DFT results

Crystal & Space group & Theory & Result \\
\hline
TiCoPtZn & F$\bar{4}$3m, #216 & r2SCAN meta-GGA & shear modulus 73.8 GPa; Young's modulus E 195 GPa; Poisson's ratio (μ) 0.32; crystal density 11.1 g cm⁻³; B 184 GPa; universal anisotropy index A^U 1.5 \\
ScZr$_2$Zn & I4/mmm, #139 & r2SCAN meta-GGA & ε$_2$ at 0.5 eV excluding the intraband (Drude) term 91; ε$_2$ at 0.75 eV excluding the intraband (Drude) term 56; ε$_2$ at 1 eV excluding the intraband (Drude) term 45; ε$_2$ at 1.25 eV excluding the intraband (Drude) term 35; ε$_2$ at 1.5 eV excluding the intraband (Drude) term 27; ε$_2$ at 2 eV excluding the intraband (Drude) term 17 \\